Al_Ru substitutional defect at the coincidence-site interface of RuAl(110) and TiN(111) with Ti termination of TiN, substituting on the most open Ru site, one antisite atom per 1.64 nm², matched at 13:21 surface cells, rotated by 11.3°, TiN strained by 1.7% and -1.2%
functional: r2SCAN meta-GGA
remark: not checked against measurements; an idealized interface, with no sites tried inside the TiN
solute segregation energy, referenced to a substitutional site in bulk RuAl (negative values favour segregation): 0.44 eV

P_Ru at the Σ3 (112)[1-10] STGB in CsCl-type RuAl, solute replacing Ru at 1.3 Å from the GB plane, coverage of 1 atom per 0.87 nm²
functional: r2SCAN meta-GGA
remark: not checked against measurements; the host has moments that may be an artifact
solute segregation energy, referenced to a substitutional site in bulk RuAl (negative values favour segregation): -1.03 eV

Co substituting for Ru at the metastable form of the coincidence interface of RuAl(110) with O-terminated α-quartz SiO2(0001), substituting for Ru 0.6 Å from the interface plane, one solute atom per 1.26 nm², matched at 10:6 surface cells, rotated by 0°, SiO2 strained by 1.1% and -1%
functional: r2SCAN meta-GGA
remark: not checked against measurements; an idealized interface, with no sites tried inside the SiO2; the partner has distorted; the clean interface may be only metastable; the host has moments that may be an artifact; the interface was relaxed in a higher electronic state
solute segregation energy, referenced to a substitutional site in bulk RuAl (negative values favour segregation): -0.84 eV